DFT results

| crystal | case | functional | remark | result |
|---|---|---|---|---|
| fluorinated MgO(111) with 13.1 bridging F per nm² and 8.7 adsorbed HF per nm² | A = 0.92 nm² per surface cell | rev-vdW-DF2//r2SCAN+rVV10 | a rebuilt layer, which a real surface needn't reach | vacuum level shift relative to the unmodified surface, referenced to the electrostatic potential deep in the slab -1.35 eV |
| heavily doped BP (F-43m) with 1.56% substitution of B by Si ([Si] = 6.7×10²⁰ cm⁻³) | periodically repeated neutral dopants, lattice constants fixed at the undoped r2SCAN values, no SOC | HSE06 on r2SCAN geometries | not checked against measurements | penetration of the Fermi level into the rigid conduction band of the undoped host filled with as many electrons 0.200 eV; rigid-band density of states at the Fermi level of the undoped host at the same electron concentration 5.2e+21 per eV per cm³ |